DFT results

| Compound | Symmetry | Case | experiment | Functional | Remark | Result |
|---|---|---|---|---|---|---|
| Rb2Sb2TeSe3 | P1 | - | - | PBEsol | doubtful | static dielectric constant 16.8 |
| V7Cr6 | R-3m | - | - | PBEsol+DMFT | - | maximum dynamically screened moment of a d shell in the paramagnetic state 0.272 μB; maximum short-time (τ = 0) d-shell moment 1.955 μB; quasi-particle mass in units of the bare band mass 1.292 |
| Pb₂S₄SnZn | #123 | - | - | r2SCAN | - | formation energy -0.51 eV per atom |
| N₂OZr₂ | #139 | - | - | LDA | doubtful | electron effective mass 0.32 m₀ |
| HgPbSe₂ | #12 | - | - | r2SCAN | - | lattice parameter a 13.95 Å; cell parameter along the b axis 4.208 Å; unit-cell edge length c 7.295 Å; density 8.867 g/cm^3; average nearest-neighbour interatomic distance 2.930 Å; ∠(a, c) of the conventional cell 98.43 deg |
| Br₄C | #121 | - | - | rVV10 | - | electron effective mass 1.12 m₀ |
| O₂Sr | #62 | +0.8% isotropic strain within the (001) plane | unstrained O2Sr (I4/mmm): density 4.78 g/cm³ | PBEsol | - | lattice parameter a 8.247 Å; cell parameter along the b axis 4.907 Å; unit-cell edge length c 5.093 Å; density 3.855 g/cm^3; average nearest-neighbour interatomic distance 1.819 Å; min. O–1NN distance 1.487 Å |
| Al2SiO5 | Pnnm | - | band gap 9.2 eV (andalusite, 300 K, normal-incidence specular reflectance) | LDA (VWN) | - | computed min. direct gap 4.883 eV |